r2SCAN meta-GGA run on F-43m phase of BP with Si-for-P substitution at 6.25% of the P positions (doping level 2.7×10²¹ cm⁻³), neutral dopants on a regular lattice, r2SCAN cell of the dopant-free crystal, SOC off (remark: not checked against measurements) finished: change in VBM energy due to doping, with the host atom cores as reference = 0.264 eV, unfolded weight at the valence band edge Ev = 94 %, Si contribution to the valence band maximum = 5.3 %, energy shift of the bottom of the conduction band on doping, with the cores of the host atoms lined up = 0.134 eV, band-unfolding weight of the CBM state = 99 %, proportion of the CBM wavefunction residing on Si = 2.3 %
RPBE//r²SCAN+rVV10 run on hydroxylated α-cristobalite SiO2(101) (single silanols, 4.9 OH/nm²), reaction O-H* + AsCl3 → O-AsCl2* + HCl (first ligand exchange), slab area 1.63 nm² per cell (remark: r2SCAN+rVV10 missed its lab check on barriers) finished: reaction barrier with respect to the adsorbed initial state = 0.99 eV, transition state energy ETS referenced to the non-interacting reactants = 1.13 eV, Ea,rev (from adsorbed products) = 0.49 eV, overall barrier Eb (biggest climb from any state to a downstream state, up to and including desorption) = 1.13 eV